DFT results

amorphous InGaZnO₄, In atom (bonded to 5 O; to 6 O without the defect; 3.04 Å from the defect) at an O vacancy (charge +2; the missing O was bonded to 2 In, 1 Ga and 1 Zn; nearest metals Ga at 2.2 Å, Zn at 2.4 Å, In at 2.4 Å, In at 3.0 Å and Zn at 3.4 Å); r2SCAN (remark: such values missed their lab check, which had only other elements; a learned potential made the glass; the sign means little, as η is near 1); ¹¹⁵In NQCC (C_Q): 327 MHz; EFG tensor asymmetry: 0.93
4H-SiC(112̄0) with all other sites capped by H, reaction C2H2(g) → C2H2* (addition to dangling bonds; one C atom bonds to the bare site) at a bare Si atom, co-adsorbed H on an adjacent C, slab supercell with 1.07 nm² surface area per side; r2SCAN+rVV10 (remark: this method missed its lab check on barriers; the saddle covers only part of the step; the saddle may be that of another motion); activation barrier from the start of the path: 0.05 eV; transition-state energy relative to the separated reactants: -0.13 eV